First-principles data

[rev-vdW-DF2] N₂H₄ adsorbed on Mo(321) with an I precoverage of 6.3 nm⁻², 1.11 nm² cell: net QTAIM charge on the adsorbate = 0.05 e, adsorption-induced work function change = -0.07 eV, largest harmonic frequency of the adsorbed species = 3285 cm⁻¹
[rev-vdW-DF2] CH₃O adsorbed on Ru(0001) with an O precoverage of 9.8 nm⁻², 1.02 nm² cell: net QTAIM charge on the adsorbate = -0.37 e, adsorption-induced work function change = -0.72 eV, largest harmonic frequency of the adsorbed species = 3034 cm⁻¹
[rev-vdW-DF2] CCHCHCHC adsorbed on Ir(111) with an O precoverage of 5.8 nm⁻², 1.03 nm² cell (remark: the layer rearranges into a higher form than its reference, and a lower one may exist): net QTAIM charge on the adsorbate = -0.44 e, adsorption-induced work function change = -0.91 eV, largest harmonic frequency of the adsorbed species = 3081 cm⁻¹
[rev-vdW-DF2] SiHCl3 adsorbed on Si-terminated TaSi2(10-12) precovered with 6.5 I per nm², 1.53 nm² cell (remark: the surface itself rearranges; an adsorbed state may be short-lived; the search may have missed a lower arrangement of the layer): net QTAIM charge on the adsorbate = -0.03 e, adsorption-induced work function change = 0.08 eV, largest harmonic frequency of the adsorbed species = 2236 cm⁻¹
[rev-vdW-DF2] Cu(CH3NC(CH2)NCH3) adsorbed on Al/Cu-terminated θ-CuAl2(101): net QTAIM charge on the adsorbate = -2.28 e, adsorption-induced work function change at a coverage of one adsorbate per 1.41 nm² = -0.32 eV, largest harmonic frequency of the adsorbed species = 3207 cm⁻¹